Calculated properties

| Compound | Space group | Case | Theory | Result | experiment |
|---|---|---|---|---|---|
| MnSiN$_{2}$ | Pna2$_{1}$ | -1% biaxial strain in the (010) plane | DFT-PBEsol | magnetization M 0.00 μ_B/atom | - |
| tetragonal YOCl | P4/nmm | -1.5% biaxial strain in the (001) plane | DFT-PBEsol | CBM effective mass 0.52 mₑ | - |
| Sr$_{2}$Br$_{3}$I | P$\bar{6}$m2 | +0.75% biaxial strain in the (10-10) plane | DFT (LDA) | harmonic mean of the directional hole effective masses 2.529 mₑ; strain energy 0.686 meV per atom; average in-plane stress (tensile positive) 0.352 GPa | - |
| alpha′-CoFe | - | - | PBE+rVV10L | magnetization M 2.27 μ_B/atom | saturation moment per atom = 2.35 μB (CsCl type (B2), atomically ordered) |